The band of the Si-O stretch of OH bonded to Si (mixed with the bend of OH bonded to Si; motion of the slab's own bonds; the lower in wavenumber of 2 such; 3 modes per cell) at the reacting site before the step O-HfCl3* + glycol → O-HfCl2(OCH2CH2OH)* + HCl (earlier: HfCl4 binds at O-H and loses Cl as HCl) on hydroxylated α-cristobalite SiO2(101) (single silanols, 4.9 OH/nm²) (computational cell 1.6 nm² in area) was studied in r2SCAN+rVV10 (remark: such values missed their lab check in r2SCAN+rVV10), where its ω_harm (lowest mode of the band) equals 909 cm-1, its maximum harmonic wavenumber among the band's modes equals 930 cm-1, its harmonic frequency ω seen with the IR field perpendicular to the surface plane equals 920 cm-1 and its harmonic IR band position for light polarized parallel to the surface equals 914 cm-1.
The band of the Si-N stretch of NH2 bonded to Si (2 modes per cell) at the reacting site before the step N-HfCl(NH2)2* + NH3 → N-Hf(NH2)3* + HCl (earlier: HfCl4 binds at N-H and loses Cl as HCl, then NH3 replaces the grafted group's Cl with NH2, releasing HCl (twice)) on (0001) surface of β-Si3N4 bearing 6.0 NH2 and 6.0 NH per square nanometer (computational cell 1.5 nm² in area) was studied in r2SCAN+rVV10 (remark: such values missed their lab check in r2SCAN+rVV10; less sure, as it couples to atoms that were held), where its ω_harm (lowest mode of the band) equals 824 cm-1 and its maximum harmonic wavenumber among the band's modes equals 848 cm-1.